Calculations on Ca3SiGe5 [R3] (-1.6% (0001) biaxial strain) with PET-MAD-S 1.6 (machine-learned potential) yield a volume of 22.3 Å³/atom.